Simulation summary

Crystal & Symmetry & System & Theory & Largest shift of a host atom [Å] \\
\hline
InAl$_{5}$N$_{4}$P$_{2}$ & Cm & neutral O$_{i}$ center, 36-atom cell & PBEsol & 0.918 \\